Relaxed structures from a DFT study of Al at the coincidence interface of Ir(111) with TiN(001)

They can include metastable forms and reference structures, such as a clean host or a free molecule. Learned potentials proposed many of the starting structures, and made any amorphous part.

A periodic cell (AlIr95N44Ti44), relaxed in r2SCAN with the first 38 atoms held:
184
Lattice="-2.7187 9.4178 0 -10.8748 0 0 0.2571 1.3973 22.3014" pbc="T T T"
N -5.937 3.401 18.472
N -7.629 5.966 18.516
N -6.96 10.257 18.512
N -11.836 6.86 18.606
N -2.69 9.404 18.612
N -8.371 1.734 18.723
N -9.361 8.602 18.7
Ti -6.284 1.342 18.767
Ti -10.405 1.964 18.813
N -1.811 2.458 18.809
Ti -3.92 2.897 18.772
Ti -7.946 3.894 18.773
N -10.057 4.355 18.791
Ti -1.383 4.905 18.84
N -3.48 5.051 18.765
Ti -5.589 5.459 18.767
Ti -9.641 6.406 18.839
Ti -3.129 7.415 18.84
N -5.197 7.61 18.753
Ti -7.311 8.134 18.844
Ti -11.398 8.884 18.81
Ti -4.929 9.83 18.854
Ir -3.888 4.589 20.838
Ir -7.953 2.192 20.867
Ir -2.466 2.212 20.887
Ir -9.377 4.56 20.905
Ir -5.247 6.966 20.889
Ir -9.305 9.245 20.907
Ir -5.199 2.216 21.119
Ir -6.604 4.586 21.119
Ir -7.972 6.931 21.127
Ir -6.56 9.273 21.144
Ir -10.712 6.916 21.18
Ir -2.5 6.92 21.243
Ir -12.048 9.262 21.243
Ir -3.856 9.263 21.194
Ir -10.679 2.202 21.27
Ir -1.155 4.558 21.277
Ir -9.621 9.406 0.93
Ir -8.265 2.35 0.961
Ir -5.51 2.38 0.979
Ir -2.816 2.355 1.04
Ir -9.622 4.704 1.033
Ir -6.872 4.727 1.003
Ir -4.179 4.726 1.009
Ir -8.253 7.068 1.012
Ir -5.517 7.093 1.038
Ir -6.875 9.459 1.015
Ir -10.947 2.368 1.136
Ir -1.431 4.709 1.143
Ir -10.957 7.087 1.092
Ir -2.792 7.058 1.135
Ir -12.309 9.442 1.109
Ir -4.163 9.424 1.093
Ir -6.893 1.58 3.193
Ir -4.189 1.573 3.243
Ir -8.234 3.931 3.22
Ir -5.538 3.92 3.217
Ir -6.891 6.281 3.207
Ir -8.249 8.649 3.212
Ir -9.572 1.587 3.3
Ir -1.44 1.58 3.256
Ir -10.928 3.942 3.314
Ir -2.825 3.921 3.264
Ir -12.296 6.285 3.3
Ir -9.587 6.295 3.267
Ir -4.189 6.278 3.261
Ir -5.549 8.641 3.255
Ir -2.792 8.642 3.284
Ir -10.938 8.653 3.282
Ir -2.812 0.79 5.444
Ir -2.8 5.498 5.447
Ir -4.17 7.852 5.438
Ir -8.222 0.794 5.53
Ir -5.542 0.79 5.495
Ir -0.075 0.803 5.475
Ir -9.579 3.146 5.525
Ir -6.899 3.141 5.483
Ir -4.184 3.131 5.452
Ir -1.441 3.149 5.46
Ir -10.937 5.514 5.531
Ir -8.251 5.496 5.495
Ir -5.554 5.494 5.453
Ir -12.3 7.868 5.505
Ir -9.592 7.863 5.516
Ir -6.911 7.862 5.46
Ir -2.809 2.364 7.617
Ir -4.164 4.71 7.616
Ir -5.541 7.088 7.609
Ir -2.814 7.067 7.639
Ir -4.154 9.411 7.613
Al -6.911 9.45 7.629
Ir -10.963 2.377 7.658
Ir -5.543 2.382 7.68
Ir -6.898 4.719 7.689
Ir -1.443 4.729 7.657
Ir -8.249 7.052 7.717
Ir -12.315 9.429 7.712
Ir -8.211 2.36 7.82
Ir -9.58 4.715 7.813
Ir -10.948 7.076 7.809
Ir -9.607 9.414 7.789
Ir -4.151 1.525 9.799
Ir -1.462 1.567 9.831
Ir -5.49 3.943 9.85
Ir -2.803 3.926 9.84
Ir -4.187 6.275 9.823
Ir -5.591 8.646 9.784
Ir -9.665 1.535 9.905
Ir -11.034 3.887 9.875
Ir -6.859 6.29 9.867
Ir -1.54 6.261 9.871
Ir -8.215 8.626 9.91
Ir -2.886 8.625 9.863
Ir -6.818 1.524 10.172
Ir -8.258 3.886 10.236
Ir -9.659 6.258 10.244
Ir -11.062 8.626 10.19
Ti -1.737 2.673 12.138
Ti -3.434 5.129 12.114
Ti -5.122 7.57 12.07
N -6.333 1.292 12.316
Ti -8.468 1.73 12.269
Ti -5.852 3.334 12.277
Ti -10.192 4.256 12.282
Ti -7.621 5.993 12.287
Ti -11.916 6.867 12.295
Ti -9.372 8.564 12.268
N -11.471 8.957 12.334
Ti -2.793 9.544 12.28
Ti -6.802 10.106 12.3
N -8.046 3.851 12.364
N -9.741 6.404 12.372
N -3.812 2.994 12.544
N -7.235 8.073 12.499
N -4.803 9.811 12.527
N -10.557 2.197 12.561
N -1.373 4.71 12.598
N -5.51 5.546 12.555
N -3.08 7.222 12.573
Ti -6.312 1.266 14.439
N -8.408 1.706 14.447
N -5.922 3.405 14.427
N -7.648 5.966 14.442
N -9.385 8.553 14.429
N -6.904 10.252 14.431
Ti -10.528 2.123 14.536
Ti -3.76 2.954 14.469
Ti -8.06 3.859 14.453
N -10.132 4.289 14.522
Ti -1.354 4.739 14.54
Ti -5.519 5.511 14.468
Ti -9.757 6.418 14.462
N -11.858 6.844 14.474
Ti -3.095 7.308 14.494
Ti -7.256 8.101 14.469
Ti -11.493 8.967 14.475
N -2.71 9.412 14.467
Ti -4.803 9.834 14.502
N -1.733 2.552 14.581
N -3.446 5.111 14.585
N -5.168 7.681 14.552
Ti -5.926 3.377 16.537
N -6.308 1.274 16.57
Ti -8.391 1.695 16.576
N -3.819 2.978 16.632
N -8.036 3.835 16.577
N -5.537 5.551 16.631
Ti -7.662 6.03 16.574
N -9.743 6.426 16.605
Ti -11.824 6.877 16.612
N -7.279 8.112 16.629
Ti -9.37 8.59 16.561
N -11.467 8.989 16.61
Ti -2.728 9.408 16.619
Ti -6.915 10.203 16.568
N -10.507 2.147 16.698
Ti -1.723 2.562 16.743
Ti -10.133 4.254 16.684
N -1.345 4.683 16.721
Ti -3.446 5.133 16.689
N -3.092 7.256 16.68
Ti -5.185 7.666 16.66
N -4.819 9.811 16.669

A periodic cell (AlIr95N44Ti44), relaxed in r2SCAN with the first 38 atoms held:
184
Lattice="-2.7187 9.4178 0 -10.8748 0 0 0.2571 1.3973 22.3014" pbc="T T T"
N -5.937 3.401 18.472
N -7.629 5.966 18.516
N -6.96 10.257 18.512
N -11.836 6.86 18.606
N -2.69 9.404 18.612
N -8.371 1.734 18.723
N -9.361 8.602 18.7
Ti -6.284 1.342 18.767
Ti -10.405 1.964 18.813
N -1.811 2.458 18.809
Ti -3.92 2.897 18.772
Ti -7.946 3.894 18.773
N -10.057 4.355 18.791
Ti -1.383 4.905 18.84
N -3.48 5.051 18.765
Ti -5.589 5.459 18.767
Ti -9.641 6.406 18.839
Ti -3.129 7.415 18.84
N -5.197 7.61 18.753
Ti -7.311 8.134 18.844
Ti -11.398 8.884 18.81
Ti -4.929 9.83 18.854
Ir -3.888 4.589 20.838
Ir -7.953 2.192 20.867
Ir -2.466 2.212 20.887
Ir -9.377 4.56 20.905
Ir -5.247 6.966 20.889
Ir -9.305 9.245 20.907
Ir -5.199 2.216 21.119
Ir -6.604 4.586 21.119
Ir -7.972 6.931 21.127
Ir -6.56 9.273 21.144
Ir -10.712 6.916 21.18
Ir -2.5 6.92 21.243
Ir -12.048 9.262 21.243
Ir -3.856 9.263 21.194
Ir -10.679 2.202 21.27
Ir -1.155 4.558 21.277
Ir -8.27 2.353 0.946
Ir -9.623 9.416 0.937
Ir -5.512 2.382 0.98
Ir -2.815 2.36 1.039
Ir -9.621 4.713 1.036
Ir -6.874 4.723 1.001
Ir -4.176 4.73 1.022
Ir -8.253 7.074 1.014
Ir -5.52 7.095 1.04
Ir -6.873 9.464 1.007
Ir -10.941 2.375 1.132
Ir -1.426 4.711 1.141
Ir -10.956 7.094 1.091
Ir -2.79 7.069 1.138
Ir -4.162 9.431 1.09
Ir -12.308 9.451 1.109
Ir -6.891 1.586 3.211
Ir -4.186 1.588 3.236
Ir -8.228 3.94 3.208
Ir -5.544 3.934 3.217
Ir -2.834 3.935 3.248
Ir -6.893 6.297 3.216
Ir -8.254 8.653 3.206
Ir -9.58 1.599 3.305
Ir -1.444 1.582 3.269
Ir -10.929 3.94 3.318
Ir -12.295 6.288 3.301
Ir -9.59 6.299 3.269
Ir -4.19 6.284 3.258
Ir -2.793 8.638 3.274
Ir -10.946 8.662 3.283
Ir -5.546 8.65 3.251
Ir -2.81 0.803 5.437
Ir -4.181 3.158 5.445
Ir -5.552 5.501 5.45
Ir -2.798 5.508 5.447
Ir -4.164 7.86 5.432
Ir -10.946 0.815 5.486
Ir -8.241 0.811 5.535
Ir -5.559 0.813 5.468
Ir -6.909 3.154 5.484
Ir -1.445 3.16 5.466
Ir -10.942 5.514 5.534
Ir -8.254 5.504 5.495
Ir -12.306 7.877 5.507
Ir -9.607 7.869 5.516
Ir -6.913 7.873 5.453
Ir -9.593 3.16 5.556
Ir -2.819 2.363 7.617
Ir -4.16 4.735 7.614
Ir -5.546 7.085 7.611
Ir -2.818 7.092 7.638
Ir -4.174 9.413 7.611
Ir -6.902 9.453 7.623
Al -10.957 2.386 7.664
Ir -5.533 2.388 7.677
Ir -6.893 4.728 7.686
Ir -1.442 4.723 7.652
Ir -8.247 7.077 7.714
Ir -12.325 9.453 7.72
Ir -8.197 2.379 7.841
Ir -9.574 4.749 7.813
Ir -10.946 7.083 7.807
Ir -9.61 9.433 7.783
Ir -4.149 1.559 9.831
Ir -1.425 1.598 9.791
Ir -5.482 3.945 9.848
Ir -2.78 3.923 9.83
Ir -4.189 6.296 9.818
Ir -5.565 8.631 9.815
Ir -9.673 1.574 9.907
Ir -11.017 3.894 9.867
Ir -6.863 6.294 9.865
Ir -1.538 6.274 9.87
Ir -8.224 8.643 9.909
Ir -2.879 8.657 9.857
Ir -6.825 1.55 10.193
Ir -8.266 3.895 10.236
Ir -9.644 6.292 10.249
Ir -11.049 8.646 10.17
Ti -1.736 2.665 12.135
Ti -3.43 5.127 12.098
Ti -5.129 7.565 12.118
N -6.325 1.281 12.323
Ti -8.457 1.709 12.29
Ti -5.842 3.337 12.27
Ti -10.191 4.246 12.287
Ti -7.622 5.979 12.284
Ti -11.91 6.869 12.297
Ti -9.365 8.548 12.267
N -11.469 8.955 12.33
Ti -2.796 9.524 12.316
Ti -6.804 10.093 12.256
N -8.046 3.849 12.366
N -9.746 6.398 12.375
N -10.543 2.173 12.537
N -3.811 3.003 12.55
N -7.227 8.05 12.519
N -4.799 9.825 12.529
N -1.366 4.699 12.586
N -5.51 5.53 12.556
N -3.082 7.221 12.572
Ti -6.302 1.265 14.436
N -8.403 1.7 14.445
N -5.921 3.399 14.429
N -7.647 5.959 14.445
N -9.381 8.547 14.434
N -6.904 10.245 14.431
Ti -10.528 2.12 14.536
Ti -3.759 2.943 14.466
Ti -8.056 3.849 14.452
N -10.132 4.279 14.516
Ti -1.357 4.73 14.536
Ti -5.516 5.504 14.472
Ti -9.756 6.405 14.464
N -11.857 6.838 14.472
Ti -3.09 7.3 14.497
N -5.166 7.677 14.547
Ti -7.262 8.103 14.466
Ti -11.485 8.962 14.478
N -2.71 9.405 14.47
Ti -4.806 9.829 14.499
N -1.729 2.546 14.577
N -3.443 5.108 14.587
Ti -5.924 3.376 16.538
N -6.306 1.27 16.568
Ti -8.391 1.692 16.572
N -3.818 2.974 16.633
N -8.035 3.833 16.577
N -5.536 5.548 16.63
Ti -7.66 6.025 16.576
N -9.742 6.423 16.605
Ti -11.823 6.874 16.61
N -7.277 8.109 16.631
Ti -9.371 8.584 16.566
N -11.465 8.986 16.613
Ti -2.725 9.409 16.613
Ti -6.909 10.201 16.576
N -10.505 2.144 16.697
Ti -1.721 2.558 16.741
Ti -10.131 4.25 16.678
N -1.345 4.681 16.718
Ti -3.444 5.128 16.688
N -3.091 7.252 16.681
Ti -5.183 7.663 16.66
N -4.819 9.809 16.67

A periodic cell (AlIr95N44Ti44), relaxed in r2SCAN with the first 38 atoms held:
184
Lattice="-2.7187 9.4178 0 -10.8748 0 0 0.2571 1.3973 22.3014" pbc="T T T"
N -5.937 3.401 18.472
N -7.629 5.966 18.516
N -6.96 10.257 18.512
N -11.836 6.86 18.606
N -2.69 9.404 18.612
N -8.371 1.734 18.723
N -9.361 8.602 18.7
Ti -6.284 1.342 18.767
Ti -10.405 1.964 18.813
N -1.811 2.458 18.809
Ti -3.92 2.897 18.772
Ti -7.946 3.894 18.773
N -10.057 4.355 18.791
Ti -1.383 4.905 18.84
N -3.48 5.051 18.765
Ti -5.589 5.459 18.767
Ti -9.641 6.406 18.839
Ti -3.129 7.415 18.84
N -5.197 7.61 18.753
Ti -7.311 8.134 18.844
Ti -11.398 8.884 18.81
Ti -4.929 9.83 18.854
Ir -3.888 4.589 20.838
Ir -7.953 2.192 20.867
Ir -2.466 2.212 20.887
Ir -9.377 4.56 20.905
Ir -5.247 6.966 20.889
Ir -9.305 9.245 20.907
Ir -5.199 2.216 21.119
Ir -6.604 4.586 21.119
Ir -7.972 6.931 21.127
Ir -6.56 9.273 21.144
Ir -10.712 6.916 21.18
Ir -2.5 6.92 21.243
Ir -12.048 9.262 21.243
Ir -3.856 9.263 21.194
Ir -10.679 2.202 21.27
Ir -1.155 4.558 21.277
Ir -8.266 2.354 0.947
Ir -9.616 9.413 0.935
Ir -5.511 2.384 0.982
Ir -2.814 2.361 1.039
Ir -9.615 4.712 1.041
Ir -6.867 4.725 0.992
Ir -4.178 4.73 1.009
Ir -8.25 7.071 1.012
Ir -5.52 7.096 1.047
Ir -6.871 9.465 1.007
Ir -10.938 2.376 1.122
Ir -1.428 4.708 1.138
Ir -10.951 7.092 1.087
Ir -2.782 7.058 1.136
Ir -4.162 9.428 1.092
Ir -12.305 9.452 1.111
Ir -6.882 1.583 3.211
Ir -4.186 1.585 3.235
Ir -8.231 3.934 3.223
Ir -5.537 3.936 3.216
Ir -6.887 6.295 3.212
Ir -8.247 8.651 3.209
Ir -9.569 1.585 3.285
Ir -1.443 1.582 3.264
Ir -10.924 3.945 3.31
Ir -2.819 3.929 3.261
Ir -12.3 6.296 3.288
Ir -9.586 6.298 3.267
Ir -4.186 6.284 3.257
Ir -5.541 8.649 3.252
Ir -2.79 8.647 3.276
Ir -10.936 8.651 3.278
Ir -2.806 0.798 5.431
Ir -4.186 3.156 5.45
Ir -2.793 5.508 5.438
Ir -4.161 7.848 5.432
Ir -10.939 0.807 5.466
Ir -8.225 0.801 5.524
Ir -5.553 0.805 5.474
Ir -9.579 3.161 5.512
Ir -6.906 3.156 5.495
Ir -1.431 3.161 5.46
Ir -10.937 5.514 5.524
Ir -8.258 5.496 5.498
Ir -5.555 5.508 5.452
Ir -9.598 7.85 5.524
Ir -12.296 7.875 5.501
Ir -6.912 7.866 5.458
Ir -10.945 2.381 7.65
Ir -2.798 2.357 7.619
Ir -4.159 4.73 7.615
Ir -1.456 4.727 7.641
Ir -5.541 7.098 7.612
Ir -2.798 7.075 7.633
Ir -4.166 9.417 7.608
Ir -6.886 9.468 7.623
Ir -5.537 2.384 7.691
Ir -6.891 4.714 7.705
Ir -8.274 7.053 7.747
Ir -12.316 9.454 7.705
Ir -8.221 2.391 7.818
Ir -10.949 7.08 7.792
Ir -9.59 9.416 7.779
Al -9.562 4.741 7.885
Ir -4.126 1.572 9.834
Ir -1.422 1.58 9.828
Ir -2.777 3.933 9.832
Ir -4.171 6.292 9.818
Ir -5.548 8.635 9.813
Ir -2.862 8.65 9.844
Ir -9.64 1.576 9.905
Ir -11.003 3.917 9.887
Ir -5.461 3.948 9.857
Ir -12.38 6.262 9.866
Ir -6.845 6.294 9.862
Ir -8.203 8.65 9.915
Ir -6.807 1.55 10.186
Ir -8.19 3.887 10.24
Ir -9.615 6.338 10.234
Ir -11.039 8.657 10.178
Ti -1.736 2.677 12.11
Ti -3.436 5.126 12.104
Ti -5.13 7.566 12.119
N -6.331 1.288 12.321
Ti -8.466 1.72 12.28
Ti -5.845 3.342 12.282
Ti -10.177 4.266 12.267
Ti -7.624 5.979 12.301
Ti -11.914 6.872 12.295
Ti -9.362 8.553 12.269
N -11.469 8.955 12.33
Ti -2.795 9.544 12.271
Ti -6.803 10.097 12.257
N -8.058 3.856 12.375
N -9.746 6.386 12.374
N -7.232 8.057 12.514
N -4.799 9.824 12.535
N -10.559 2.194 12.564
N -3.808 3.004 12.555
N -1.375 4.705 12.596
N -5.51 5.531 12.556
N -3.082 7.224 12.569
Ti -6.306 1.267 14.439
N -8.407 1.704 14.45
N -5.921 3.401 14.431
N -7.647 5.963 14.447
N -9.383 8.549 14.433
N -6.904 10.247 14.432
Ti -10.528 2.125 14.536
Ti -3.756 2.943 14.469
Ti -8.063 3.851 14.46
N -10.135 4.286 14.529
Ti -1.353 4.736 14.535
Ti -5.518 5.506 14.476
Ti -9.759 6.41 14.472
N -11.858 6.84 14.473
Ti -3.09 7.302 14.494
N -5.166 7.678 14.546
Ti -7.261 8.106 14.467
Ti -11.491 8.969 14.477
N -2.71 9.41 14.466
Ti -4.801 9.831 14.498
N -1.732 2.55 14.589
N -3.444 5.111 14.591
Ti -5.923 3.376 16.539
N -6.306 1.271 16.569
Ti -8.392 1.693 16.577
N -3.818 2.975 16.634
N -8.036 3.835 16.58
N -5.536 5.549 16.631
Ti -7.663 6.027 16.575
N -9.743 6.424 16.609
Ti -11.825 6.878 16.61
N -7.278 8.111 16.63
Ti -9.371 8.588 16.565
N -11.467 8.987 16.611
Ti -2.726 9.406 16.62
Ti -6.911 10.2 16.577
N -10.507 2.146 16.7
Ti -1.721 2.56 16.746
Ti -10.134 4.253 16.687
N -1.345 4.682 16.721
Ti -3.444 5.132 16.688
N -3.091 7.255 16.68
Ti -5.183 7.665 16.659
N -4.819 9.81 16.67

A periodic cell (AlIr95N44Ti44), relaxed in r2SCAN with the first 38 atoms held:
184
Lattice="-2.7187 9.4178 0 -10.8748 0 0 0.2571 1.3973 22.3014" pbc="T T T"
N -5.937 3.401 18.472
N -7.629 5.966 18.516
N -6.96 10.257 18.512
N -11.836 6.86 18.606
N -2.69 9.404 18.612
N -8.371 1.734 18.723
N -9.361 8.602 18.7
Ti -6.284 1.342 18.767
Ti -10.405 1.964 18.813
N -1.811 2.458 18.809
Ti -3.92 2.897 18.772
Ti -7.946 3.894 18.773
N -10.057 4.355 18.791
Ti -1.383 4.905 18.84
N -3.48 5.051 18.765
Ti -5.589 5.459 18.767
Ti -9.641 6.406 18.839
Ti -3.129 7.415 18.84
N -5.197 7.61 18.753
Ti -7.311 8.134 18.844
Ti -11.398 8.884 18.81
Ti -4.929 9.83 18.854
Ir -3.888 4.589 20.838
Ir -7.953 2.192 20.867
Ir -2.466 2.212 20.887
Ir -9.377 4.56 20.905
Ir -5.247 6.966 20.889
Ir -9.305 9.245 20.907
Ir -5.199 2.216 21.119
Ir -6.604 4.586 21.119
Ir -7.972 6.931 21.127
Ir -6.56 9.273 21.144
Ir -10.712 6.916 21.18
Ir -2.5 6.92 21.243
Ir -12.048 9.262 21.243
Ir -3.856 9.263 21.194
Ir -10.679 2.202 21.27
Ir -1.155 4.558 21.277
Ir -9.617 9.414 0.932
Ir -8.264 2.354 0.955
Ir -5.507 2.383 0.979
Ir -2.812 2.359 1.041
Ir -9.613 4.71 1.034
Ir -6.866 4.727 0.992
Ir -4.179 4.73 1.017
Ir -8.247 7.071 1.014
Ir -5.515 7.098 1.042
Ir -6.87 9.465 1.007
Ir -10.937 2.372 1.123
Ir -1.42 4.705 1.144
Ir -10.952 7.095 1.092
Ir -2.788 7.06 1.132
Ir -12.305 9.449 1.104
Ir -4.159 9.428 1.092
Ir -6.884 1.581 3.209
Ir -4.187 1.585 3.238
Ir -8.23 3.933 3.22
Ir -5.532 3.936 3.21
Ir -6.888 6.293 3.218
Ir -8.248 8.652 3.21
Ir -9.567 1.594 3.295
Ir -1.441 1.58 3.267
Ir -10.932 3.946 3.301
Ir -2.821 3.93 3.258
Ir -12.294 6.293 3.294
Ir -9.582 6.296 3.266
Ir -4.182 6.285 3.258
Ir -10.937 8.649 3.269
Ir -5.542 8.647 3.254
Ir -2.785 8.648 3.28
Ir -2.813 0.8 5.435
Ir -2.794 5.496 5.441
Ir -4.155 7.856 5.431
Ir -10.934 0.81 5.475
Ir -8.227 0.808 5.521
Ir -5.56 0.817 5.48
Ir -6.901 3.145 5.477
Ir -9.574 3.156 5.519
Ir -4.185 3.154 5.451
Ir -1.431 3.161 5.455
Ir -10.934 5.52 5.526
Ir -8.248 5.489 5.506
Ir -5.548 5.504 5.452
Ir -12.294 7.873 5.498
Ir -9.598 7.865 5.514
Ir -6.913 7.865 5.462
Ir -2.796 2.362 7.621
Ir -4.166 4.733 7.614
Ir -1.434 4.726 7.649
Ir -5.527 7.102 7.61
Ir -2.806 7.067 7.628
Ir -4.162 9.412 7.614
Ir -6.898 9.462 7.628
Ir -10.963 2.377 7.652
Ir -5.547 2.378 7.702
Ir -6.901 4.713 7.709
Ir -8.242 7.056 7.724
Ir -12.31 9.434 7.702
Ir -9.561 4.71 7.804
Ir -10.948 7.109 7.792
Ir -9.604 9.443 7.783
Al -8.207 2.371 7.896
Ir -4.116 1.569 9.842
Ir -1.417 1.576 9.836
Ir -5.472 3.946 9.847
Ir -2.777 3.933 9.829
Ir -4.176 6.29 9.821
Ir -5.546 8.637 9.814
Ir -9.635 1.562 9.923
Ir -10.997 3.902 9.868
Ir -12.392 6.274 9.859
Ir -6.839 6.303 9.869
Ir -8.21 8.636 9.912
Ir -2.863 8.637 9.85
Ir -6.768 1.534 10.19
Ir -8.231 3.951 10.236
Ir -9.629 6.293 10.23
Ir -11.036 8.664 10.183
Ti -1.742 2.671 12.136
Ti -3.434 5.123 12.101
Ti -5.129 7.565 12.125
Ti -2.784 9.562 12.227
N -6.335 1.294 12.327
Ti -8.453 1.737 12.269
Ti -5.849 3.34 12.291
Ti -10.193 4.253 12.286
Ti -7.617 5.982 12.284
Ti -11.918 6.869 12.296
Ti -9.367 8.543 12.277
N -11.469 8.948 12.332
Ti -6.803 10.093 12.252
N -8.047 3.833 12.373
N -9.744 6.4 12.369
N -7.226 8.051 12.517
N -4.799 9.823 12.539
N -10.56 2.2 12.562
N -3.811 3.004 12.555
N -1.376 4.706 12.595
N -5.513 5.531 12.557
N -3.08 7.22 12.568
Ti -6.311 1.266 14.442
N -8.408 1.703 14.45
N -5.921 3.401 14.433
N -7.649 5.961 14.445
N -9.383 8.549 14.434
N -6.903 10.246 14.432
Ti -10.522 2.123 14.538
Ti -3.761 2.938 14.471
Ti -8.062 3.853 14.461
N -10.134 4.286 14.523
Ti -1.357 4.737 14.538
Ti -5.513 5.506 14.476
Ti -9.758 6.411 14.469
N -11.858 6.84 14.472
Ti -3.089 7.306 14.492
N -5.164 7.678 14.545
Ti -7.262 8.11 14.467
Ti -11.496 8.973 14.472
N -2.708 9.412 14.464
Ti -4.795 9.831 14.491
N -1.732 2.55 14.586
N -3.445 5.111 14.591
Ti -5.926 3.377 16.538
N -6.307 1.271 16.57
Ti -8.392 1.693 16.58
N -3.817 2.975 16.634
N -8.035 3.834 16.58
N -5.537 5.55 16.631
Ti -7.659 6.031 16.576
N -9.742 6.425 16.607
Ti -11.827 6.878 16.61
N -7.277 8.11 16.631
Ti -9.372 8.585 16.562
N -11.468 8.988 16.609
Ti -2.724 9.406 16.624
Ti -6.912 10.2 16.578
N -10.507 2.145 16.699
Ti -1.721 2.558 16.744
Ti -10.133 4.255 16.682
N -1.345 4.681 16.721
Ti -3.443 5.13 16.689
N -3.09 7.257 16.68
Ti -5.182 7.666 16.658
N -4.819 9.81 16.669

A periodic cell (AlIr95N44Ti44), relaxed in r2SCAN with the first 38 atoms held:
184
Lattice="-2.7187 9.4178 0 -10.8748 0 0 0.2571 1.3973 22.3014" pbc="T T T"
N -5.937 3.401 18.472
N -7.629 5.966 18.516
N -6.96 10.257 18.512
N -11.836 6.86 18.606
N -2.69 9.404 18.612
N -8.371 1.734 18.723
N -9.361 8.602 18.7
Ti -6.284 1.342 18.767
Ti -10.405 1.964 18.813
N -1.811 2.458 18.809
Ti -3.92 2.897 18.772
Ti -7.946 3.894 18.773
N -10.057 4.355 18.791
Ti -1.383 4.905 18.84
N -3.48 5.051 18.765
Ti -5.589 5.459 18.767
Ti -9.641 6.406 18.839
Ti -3.129 7.415 18.84
N -5.197 7.61 18.753
Ti -7.311 8.134 18.844
Ti -11.398 8.884 18.81
Ti -4.929 9.83 18.854
Ir -3.888 4.589 20.838
Ir -7.953 2.192 20.867
Ir -2.466 2.212 20.887
Ir -9.377 4.56 20.905
Ir -5.247 6.966 20.889
Ir -9.305 9.245 20.907
Ir -5.199 2.216 21.119
Ir -6.604 4.586 21.119
Ir -7.972 6.931 21.127
Ir -6.56 9.273 21.144
Ir -10.712 6.916 21.18
Ir -2.5 6.92 21.243
Ir -12.048 9.262 21.243
Ir -3.856 9.263 21.194
Ir -10.679 2.202 21.27
Ir -1.155 4.558 21.277
Ir -8.269 2.35 0.945
Ir -9.62 9.41 0.931
Ir -5.516 2.377 0.989
Ir -9.616 4.71 1.038
Ir -6.869 4.725 0.996
Ir -4.18 4.725 1.006
Ir -8.252 7.07 1.015
Ir -5.517 7.093 1.042
Ir -6.871 9.46 1.005
Ir -10.937 2.372 1.125
Ir -2.809 2.358 1.05
Ir -1.427 4.716 1.147
Ir -10.954 7.091 1.089
Ir -2.788 7.06 1.13
Ir -12.307 9.444 1.113
Ir -4.16 9.424 1.089
Ir -6.88 1.582 3.196
Ir -4.189 1.58 3.236
Ir -8.23 3.93 3.222
Ir -5.536 3.933 3.216
Ir -6.89 6.29 3.215
Ir -8.251 8.651 3.209
Ir -9.569 1.585 3.3
Ir -1.454 1.581 3.254
Ir -10.925 3.934 3.313
Ir -2.824 3.926 3.26
Ir -12.294 6.28 3.293
Ir -9.587 6.299 3.269
Ir -4.185 6.281 3.258
Ir -5.54 8.645 3.252
Ir -2.785 8.643 3.282
Ir -10.942 8.657 3.284
Ir -2.805 0.795 5.432
Ir -4.181 3.14 5.448
Ir -5.545 5.503 5.447
Ir -2.793 5.501 5.442
Ir -4.156 7.855 5.438
Ir -5.559 0.805 5.468
Ir -0.072 0.803 5.473
Ir -9.578 3.147 5.528
Ir -6.898 3.145 5.478
Ir -1.435 3.155 5.461
Ir -10.939 5.515 5.53
Ir -8.252 5.5 5.501
Ir -12.301 7.872 5.504
Ir -9.611 7.868 5.522
Ir -6.914 7.866 5.456
Ir -8.243 0.795 5.55
Ir -2.791 2.36 7.621
Ir -4.168 4.717 7.612
Ir -5.535 7.078 7.613
Ir -2.804 7.061 7.632
Ir -4.17 9.411 7.609
Ir -6.888 9.453 7.621
Ir -10.949 2.361 7.655
Ir -5.531 2.382 7.676
Ir -6.88 4.714 7.689
Ir -1.446 4.735 7.654
Ir -8.252 7.062 7.72
Ir -8.206 2.38 7.82
Ir -9.563 4.716 7.816
Ir -10.956 7.104 7.807
Al -12.29 9.426 7.757
Ir -9.582 9.424 7.787
Ir -4.133 1.554 9.827
Ir -1.412 1.557 9.832
Ir -2.787 3.929 9.83
Ir -4.181 6.275 9.824
Ir -5.55 8.616 9.812
Ir -2.848 8.641 9.847
Ir -9.638 1.519 9.894
Ir -11.014 3.893 9.87
Ir -5.48 3.935 9.851
Ir -6.85 6.286 9.862
Ir -1.524 6.266 9.872
Ir -8.211 8.627 9.926
Ir -6.829 1.536 10.185
Ir -8.247 3.894 10.249
Ir -9.632 6.263 10.234
Ir -11.013 8.623 10.158
Ti -1.74 2.674 12.126
Ti -3.436 5.122 12.109
Ti -5.128 7.565 12.119
Ti -6.802 10.1 12.246
N -6.333 1.289 12.32
Ti -8.476 1.728 12.277
Ti -5.853 3.338 12.274
Ti -10.197 4.264 12.292
Ti -7.626 5.985 12.286
Ti -11.93 6.885 12.298
Ti -9.371 8.556 12.268
N -11.476 8.959 12.335
Ti -2.79 9.56 12.271
N -8.05 3.85 12.372
N -9.747 6.403 12.37
N -7.232 8.057 12.512
N -4.803 9.825 12.534
N -10.554 2.197 12.557
N -3.812 3.003 12.553
N -1.378 4.707 12.596
N -5.515 5.533 12.556
N -3.088 7.225 12.569
Ti -6.31 1.264 14.436
N -8.409 1.705 14.45
N -5.924 3.402 14.43
N -7.651 5.965 14.445
N -9.385 8.552 14.431
N -6.906 10.248 14.431
Ti -10.532 2.128 14.54
Ti -3.763 2.943 14.468
Ti -8.06 3.853 14.454
N -10.136 4.289 14.522
Ti -1.36 4.742 14.538
Ti -5.518 5.509 14.473
Ti -9.76 6.416 14.465
N -11.862 6.844 14.473
Ti -3.094 7.306 14.498
N -5.169 7.68 14.546
Ti -7.263 8.11 14.464
Ti -11.497 8.972 14.478
N -2.713 9.413 14.465
Ti -4.803 9.832 14.495
N -1.734 2.551 14.585
N -3.448 5.113 14.588
Ti -5.925 3.377 16.538
N -6.307 1.272 16.569
Ti -8.392 1.693 16.576
N -3.819 2.976 16.633
N -8.036 3.836 16.577
N -5.538 5.55 16.631
Ti -7.662 6.029 16.576
N -9.743 6.426 16.607
Ti -11.826 6.88 16.61
N -7.279 8.112 16.63
Ti -9.374 8.587 16.563
N -11.468 8.989 16.614
Ti -2.727 9.408 16.619
Ti -6.913 10.201 16.577
N -10.508 2.147 16.698
Ti -1.724 2.56 16.744
Ti -10.133 4.256 16.681
N -1.347 4.682 16.721
Ti -3.446 5.131 16.689
N -3.092 7.256 16.68
Ti -5.184 7.667 16.659
N -4.821 9.811 16.669
